Simulation summary

## SnCdSeTe in P63mc
BEEF-vdW results
volume: 37 Å³/atom